Calculations on an unsupported 8-cation-layer Hf0.5Zr0.5O2 (210) slab cleaved from the antipolar Pbca phase (3 H2O adsorbed on each side of the slab per 73 Å² cell, Hf and Zr on alternating planes, indexed to a 10.0 × 5.2 × 5.1 Å bulk cell) with r²SCAN+rVV10 (remark: not checked against measurements; sensitive to the arrangement of H; the k-mesh can miss a band edge) yield an electron affinity (from the bulk band edge, face with the higher vacuum level) of 2.16 eV and an electron affinity (from the bulk band edge, face with the lower vacuum level) of 2.08 eV.